When Na4TeO5 (I4) is calculated with SCAN, the electron effective mass is 0.49 m_0.
When PtNi (R-3m) (opposite spins on successive (11-20) layers) is calculated with BEEF-vdW (remark: doubtful: it includes the strain energy of another functional's geometry), the ΔE relative to the ferromagnetic (FM) start is 72.10 meV per Ni atom.
We ran EAM (force field) on Cu3Co4Ni5 (Pmm2) and found that its wavenumber of the lowest-lying optical phonon at the Brillouin zone centre (negative if imaginary) is 103.9 cm⁻¹.
We ran HSE06 on MoPt3 (R-3m) and found that its formation energy per atom is -0.2 eV atom⁻¹.
When ordered K0.5Na0.5Sr0.5Ca0.5I3 (R3) (-1% [11-20] uniaxial strain) is calculated with PBEsol, the E_strain is 0.164 meV/atom and the longitudinal stress in uniaxial tension (+) or compression (−) is -0.113 GPa.
We ran r2SCAN on TiV5Cr2 (I4/mmm) (remark: doubtful: a missing or small moment may come from starting with too little spin, or none) and found that its density of electronic states g(E) within roughly 0.2 eV on either side of the Fermi level is 1.498 states/eV per atom.
We ran r2SCAN50 on Sr4Sn3O10 (I4/mmm) (+0.8% isotropic strain within the (100) plane) and found that its calculated minimum direct band gap is 7.360 eV.
We ran r2SCAN on TiIr (P4/mmm) (-1.6% uniaxial strain along [110]) and found that its a-axis lattice constant is 2.908 Å, its c is 3.503 Å, its density is 13.46 g cm⁻³, its average nearest-neighbor distance is 2.682 Å, its min. Ti–1NN distance is 2.682 Å and its maximum distance from Ti to its first-shell neighbors is 2.908 Å. In the lab, unstrained TiIr (tetragonally distorted CsCl type, P4/mmm) shows a = 2.915, c = 3.468 Å.